Calculated properties

α-Al2O3 [R-3c], vacancy of O, net spin 0 μB at charge 0 and 1 μB at charge -1 | hybrid DFT (HSE06) (remark: one charge is never the lowest (negative U); from an extrapolated curve; such barriers missed their lab check, and real ones can be far lower) | classical capture barrier from the configuration-coordinate curves (electron capture at charge 0) 0.34 eV | Marcus capture barrier (electron capture at charge 0) 0.34 eV
m-zirconia, Re dopant on a Zr site, M_tot = 0 μ_B at q = -3, M_tot = 1 μ_B at q = -4, metastable state at q = -3 | DFT (r2SCAN) (remark: one charge is never the lowest (negative U); a lower electronic state was found; such barriers missed their lab check, and real ones can be far lower) | classical capture barrier from the configuration-coordinate curves (electron capture at charge -3) 0.00 eV | Marcus capture barrier (electron capture at charge -3) 0.00 eV